{"compound": "ZrTa2C", "space_group": "Cmmm", "system": "(100) surface, 7.2 Å film", "method": "LDA", "work function [eV]": 4.15}
{"compound": "D019 Ti3Al", "system": "Au_Al defect, 1 out of 6", "method": "WC", "remark": "doubtful: it includes the strain energy of another functional's geometry", "substitution energy [eV]": 0.27}
{"compound": "Sr3Ag9In2", "space_group": "#12", "system": "Mg_In defect, 1 out of 4", "method": "r2SCAN", "lattice constant a [Å]": 14.98, "lattice constant b [Å]": 9.719, "lattice constant c [Å]": 4.737, "mean distance from the doped site to its 8 nearest neighbours [Å]": 2.968, "change in volume per atom [%]": -0.169}
{"compound": "V2FeGa", "space_group": "Ama2", "system": "neutral V-on-Fe antisite, 32-atom cell", "method": "r2SCAN", "density of states within about 0.4 eV of the Fermi level [states/eV per atom]": 0.729}
{"compound": "Sc6As2Te3Se", "space_group": "#12", "system": "V_Sc (q = 0) defect (next to 1 As, 2 Se and 3 Te), 36-atom supercell, referenced to the pure elements", "method": "r2SCAN", "defect formation energy [eV]": 1.04}
{"compound": "MgCd4O5", "space_group": "I4/m", "system": "(001) surface, 6.9 Å film", "method": "HSE06", "ionization potential [eV]": 5.47}
{"compound": "PtVMoSe6", "space_group": "#8", "method": "rVV10", "density of states within about 0.2 eV of the Fermi level [states/eV per atom]": 0.344}
{"compound": "Y4IrSi7", "space_group": "#65", "system": "close dopant pair", "method": "HSE03", "remark": "doubtful: it includes the strain energy of another functional's geometry", "interaction energy of the pair (negative for attraction) [eV]": 3.292}